- breakdown of Ti(HBr)(NH)Br already adsorbed on N/Ti-terminated TiN(100) into Ti(NH)Br* and HBr*: rev-vdW-DF2 (remark: freeing the products takes more than this barrier; a reactant or product has no intact minimum) TS Ti···Br distance (bond cleavage) 3.45 Å, magnitude of the TS imaginary frequency with the slab atoms held fixed 27 1/cm, q_ads(TS), net Bader charge -0.29 e, ZPE correction to E_a,fwd 0.02 eV